- orthorhombic Sr<sub>4</sub>SiGeO<sub>8</sub> in No. 65: rSCAN alloy formation enthalpy from the I4/mmm parent compounds Sr<sub>2</sub>SiO<sub>4</sub> and Sr<sub>2</sub>GeO<sub>4</sub> -1.589 meV atom⁻¹